Calculated properties

Q: What does PBEsol+SOC give for the (100) InPd2Pu2 surface [P4/mbm] (3.7 Å thick layer) (remark: not the ground state)?
A: The surface energy is 1.4 J/m².

Task: estimate the HSE06 result for a neutral gallium-on-boron antisite defect (GaB) in BGaLaNi3 [P-31m] (calculated in a cell of 36 atoms).
Answer: density of states within about 0.4 eV of the Fermi level 0.469 states/eV per atom

Q: What does PET-MAD-S 1.6 (machine-learned potential) give for a neutral vacancy on the molybdenum sublattice (VMo) in A15 GeMo3 (Ge-rich limit, 32-atom supercell) (remark: doubtful: the cell isn't fully relaxed)?
A: The formation energy is 1.5 eV.

Q: What does PBEsol give for Cu5In [P-62m]?
A: The formation energy is 0.0 eV per atom.

Task: estimate the r²SCAN result for Pd5Sn2 [Ibam].
Answer: formation energy -0.5 eV per atom

Task: estimate the PBEsol result for a neutral nitrogen interstitial defect (N_i) in MnPt9Sc2 [P4/mmm] (24-atom supercell, referenced to the pure elements).
Answer: formation energy 2.2 eV

Task: estimate the r²SCAN result for PtSb2Sr [Cmcm].
Answer: formation energy -0.8 eV per atom

Q: What does SevenNet-0 (machine-learned potential) give for a neutral nitrogen interstitial defect (N_i) in AgPd2Sr5 [Fmmm] (32-atom supercell, referenced to the pure elements)?
A: The formation energy is -0.7 eV.